Calculated properties

Task: estimate the PBEsol ΔSCF on r2SCAN+rVV10 geometries result for a surface Zn atom (bonded to 4 O; 1.2 Å below the adsorbate-free surface's top heavy atom; one of 4 alike) beside reacted Si2Cl6 (split into Cl5Si2 (on O) and Cl (on Zn)) on (0001) face of wurtzite-structure ZnO after hydroxylation, carrying 5.6 OH bridges per nm² (adsorbed at an areal density of 0.92/nm²) (remark: its lab check passed, but had no case like this; the slab has an unscreened polarization field; the slab's own field lowers the top's lines by roughly 0.2 eV against the substrate's; other products may be lower).
Answer: core-level Zn 2p3/2 binding-energy shift (relative to the substrate's own line) 0.32 eV

Task: estimate the PBEsol ΔSCF on r2SCAN+rVV10 geometries result for a Zn atom (in C2H5Zn; bonded to C, and to 3 S of the surface) of the adsorbed product of the step S-H* + ZnEt2 → S-ZnEt* + C2H6 on sphalerite-type ZnS(110) with one H2S for each top-layer Zn, one third of them dissociated into SH and H (adsorbed at an areal density of 0.82/nm²) (remark: not checked against measurements; the surface is metastable, as it has a lower form; the product may have lower forms).
Answer: core-level Zn 2p3/2 binding-energy shift (relative to Zn bonded to 2 C in gaseous ZnEt2) -2.50 eV